compound, case, method, remark, result
free-standing (011) slab of polar orthorhombic (Pca21) ZrO2 with 12 cation layers, "polar along c, F⁻ addition (positive face) paired with O-to-F exchange (negative face), 1 of each per cell, in-plane area 38 Å²", LDA on r²SCAN+rVV10 geometries, "not checked against measurements; rough, as the bare film leaves this phase", "energy change from the bare film (per pair of charges put on the faces, taking up HF and giving off H2O, negative if favorable) -2.401 eV"
free-standing (011) slab of polar orthorhombic (Pca21) Hf0.5Zr0.5O2 with 8 cation layers, "polar axis c, Hf and Zr in alternate planes, with 1 × (3 O replaced by 2 N) on each face per 37 Å² cell", r²SCAN on r²SCAN+rVV10 geometries, "not checked against measurements; includes the effect of the field from its faces' net charge; rough, as the bare film leaves this phase", "energy change from the bare film (per 3 O replaced by 2 N, taking up NH3 and giving off H2O, negative if favorable) 5.009 eV"
a free-standing (011) film of 8 cation layers cut from polar orthorhombic (Pca21) HfO2, "polar axis c, at -1.5% biaxial strain, with 1 × (OH⁻ added on the positive face and H⁺ added on the negative face) per 36 Å² cell", PBEsol on r²SCAN+rVV10 geometries, "not checked against measurements; rough, as the bare film leaves this phase", "energy change from the bare film (per pair of charges put on the faces, taking up H2O, negative if favorable) -0.832 eV"